| formula | symmetry | method | remark | formation energy per atom [eV per atom] |
|---|---|---|---|---|
| SnPt₅ | P6̄2m | DFT (LDA) | - | -0.18 |
| Ru₂TiMg | P4/mmm | rSCAN | doubtful: it includes the strain energy of another functional's geometry | -0.36 |
| MgCd₃SeTe₃ | Pmm2 | DFT (r2SCAN) | - | -0.73 |
| SnCdO₃ | P2₁/m | MACE-MPA-0 (machine-learned potential) | - | -1.52 |